First-principles data

With r2SCAN meta-GGA, we obtain for PtSeO4 (No. 84) a formation energy of -0.49 eV per atom.
Calculations on Ba2Rh2Sn (C2/c) with r2SCAN+rVV10 yield a formation energy of -0.51 eV per atom.
Calculations on YZrB4 (No. 191) with r2SCAN meta-GGA yield a formation energy of -0.86 eV per atom.
Calculations on Bi2TeS2 (No. 62) with r2SCAN+rVV10 yield a formation energy of -0.34 eV per atom.
Calculations on Cu3V2O8 (P-1) with PBE0 yield a formation energy of -1.67 eV per atom.
With r2SCAN meta-GGA, we obtain for Sc3SeS2 (P63/mmc) a formation energy of -2.03 eV per atom.
With HSE06 hybrid DFT, we obtain for chalcopyrite LiGaTe2 a formation energy of -0.76 eV per atom.
With r2SCAN+rVV10, we obtain for PbSc2Se4 (Pnma) a formation energy of -1.59 eV per atom.
With HSE06 hybrid DFT, we obtain for Zn2ZrO4 (No. 95) a formation energy of -2.34 eV per atom.
Calculations on LiCaTa2O6F (No. 74) with r2SCAN meta-GGA yield a formation energy of -3.23 eV per atom.
Calculations on CaPr2Cu4P4 (No. 12) with r2SCAN meta-GGA yield a formation energy of -0.86 eV per atom.
With HSE06 hybrid DFT, we obtain for Sr4HfTi3O12 (No. 107) a formation energy of -3.30 eV per atom.
Calculations on MgHg2ZnS4 (No. 82) with r2SCAN+rVV10 yield a formation energy of -0.75 eV per atom.
With r2SCAN meta-GGA, we obtain for Tb2SbO2 (No. 139) a formation energy of -3.00 eV per atom.
With r2SCAN meta-GGA, we obtain for Mn3Ni (No. 194) a formation energy of -0.12 eV per atom.
With r2SCANh, we obtain for Zn3TeS2 (No. 9) a formation energy of -0.85 eV per atom.
Calculations on V7O13 (P-1) with r2SCAN+U yield a formation energy of -2.48 eV per atom. Measurements on V7O13 (P-1) find a formation enthalpy of -4811.5 kJ/mol (298 K).
Calculations on ScTi2N2 (C2/m) with r2SCAN meta-GGA yield a formation energy of -1.68 eV per atom.
With r2SCAN meta-GGA, we obtain for Pd7Cu (No. 225) a formation energy of -0.03 eV per atom.
Calculations on Lu2GeO5 (No. 15) with r2SCAN meta-GGA yield a formation energy of -3.14 eV per atom.
Calculations on TiMoN2 (No. 59) with HSE06 hybrid DFT yield a formation energy of -1.10 eV per atom.
With r2SCAN+rVV10, we obtain for Ga3O3N (No. 166) a formation energy of -1.70 eV per atom.
Calculations on Sc2GeTe4 (No. 12) with HSE06 hybrid DFT yield a formation energy of -1.01 eV per atom.
Calculations on cinnabar-type HgO with HSE06+D3 yield a formation energy of -0.29 eV per atom. In the lab, HgO (P3221) shows a formation enthalpy of -90.5 kJ/mol (yellow, hexagonal).
With r2SCAN+U, we obtain for NaMn2Mo2O10H3 (No. 12) a formation energy of -1.85 eV per atom.
With r2SCAN+D4, we obtain for GaSe2 (No. 2) a formation energy of -0.49 eV per atom.
Calculations on InSn2S4 (No. 65) with r2SCAN+rVV10 yield a formation energy of -0.56 eV per atom.
Calculations on Sr3Bi2O (No. 63) with r2SCAN meta-GGA yield a formation energy of -1.64 eV per atom.
Calculations on SrSc2O4 (No. 62) with r2SCAN meta-GGA yield a formation energy of -3.65 eV per atom.
With r2SCAN meta-GGA, we obtain for Cd2ZnSe3 (No. 36) a formation energy of -0.79 eV per atom.
With r2SCAN meta-GGA, we obtain for Mg3TcN4 (P2/c) a formation energy of -0.66 eV per atom.
With HSE06+D3, we obtain for HgBeS2 (No. 122) a formation energy of -0.71 eV per atom.